First-principles data

Formula & Space group & Case & Functional & Remark & Result \\
\hline
CuPt-ordered In₀.₅Ga₀.₅P & R3m & under uniaxial strain of +1.5% in the [0001] direction & GLLB-SC & - & direction-averaged hole mass m_h (harmonic mean) 0.216 m0 \\
Ta₂WC₃ (tantalum tungsten carbide) & C2/m & under uniaxial strain of -1.2% in the [010] direction & PET-OMAD-S (machine-learned potential) & - & energy difference ΔE with respect to the unstrained lattice 1.621 meV atom⁻¹; tension-positive uniaxial stress -4.134 GPa \\
GeBi2Sb2Te7 & P-3m1 & - & DFT (LDA) & doubtful: it includes the strain energy of another functional's geometry & ΔE_f -0.14 eV atom⁻¹ \\
AlB5N6 & P31m & - & AM05 & - & calculated minimum vertical band gap 4.964 eV \\
Pb2CGe & Cm & - & revTPSS & - & calculated bandgap energy 0.00 eV \\
ordered In₀.₅Ga₀.₅Se₀.₅Te₀.₅ & Fmmm & ε_biax = +2.25% in the (001) plane, all other strains zero & DFT-PBE & - & energy difference ΔE with respect to the unstrained lattice 4.760 meV atom⁻¹; mean in-plane normal stress in the tension-positive convention 1.232 GPa \\
ordered PbZr₀.₅Ti₀.₅O₃ & I4/m & -1.5% (001) biaxial strain & DFT-PBEsol & doubtful & electron band mass 0.81 m0 \\
In4Ga4Se6TeS & Amm2 & +2% uniaxial strain along [010], other dimensions held & DFT-PBE & - & mean distance to the closest neighbouring atom 2.633 angstrom; shortest S–neighbor distance in the first coordination shell 2.332 angstrom; d_max from S to its first coordination shell 2.332 angstrom \\